Computed values

DD-r2SCAN gives Li on Ga's site next to Ti on Ga's site in beta-Ga2O3 [C2/m] (in its lowest form at each charge) (remark: the supercell may bias an open shell's anisotropy; not checked against measurements) a change in formation energy per unit tensile biaxial strain in the (001) plane for charge state +1 with the Fermi level at the valence band maximum of -111 meV/% and a linear coefficient of E_f(ε) for uniaxial stress in the [100] direction, ε > 0 in tension, charge state +1, εF at the VBM of -77 meV/%.
r2SCAN gives Mn replacing Al in rhombohedral lanthanum aluminate [R-3c] (in its lowest form at each charge) (remark: rough, as the host's stress is far from linear; the supercell may bias an open shell's anisotropy; not checked against measurements) a formation energy sensitivity to equibiaxial tensile strain in the (001) plane for the defect with charge 0, ∂E_form/∂ε of -122 meV/%, a dE_f/dε for uniaxial stress ∥ [100] (ε > 0 in tension, q = 0, min. over orientations) of -40 meV/% and a maximum ∂E_form/∂ε over orientations, uniaxial tension along [100] with lateral relaxation, charge state 0 of -13 meV/%.
r2SCAN gives Si on Hf's site next to Ti on Hf's site in monoclinic HfO2 [P21/c] (in its lowest form at each charge) (remark: the supercell may bias an open shell's anisotropy; not checked against measurements) a change in formation energy per unit tensile biaxial strain in the (001) plane for charge state -1 with the Fermi level at the valence band maximum of 156 meV/% and a linear coefficient of E_f(ε) for uniaxial stress in the [100] direction, ε > 0 in tension, charge state -1, εF at the VBM of 1 meV/%.
DD-r2SCAN gives N on O's site next to P on Si's site in ZrSiO4 [I41/amd] (in its lowest form at each charge) (remark: the supercell may bias an open shell's anisotropy; not checked against measurements) a change in formation energy per unit tensile biaxial strain in the (001) plane for charge state +1 with the Fermi level at the valence band maximum of -45 meV/%, a strain derivative of the defect formation energy for uniaxial stress along [100] (tensile strain positive), charge state +1, EF at the VBM, minimum over defect orientations of -38 meV/% and a formation energy change per unit tensile strain under [100] uniaxial stress, highest value over orientations, q = +1, EF at the valence band maximum of -5 meV/%.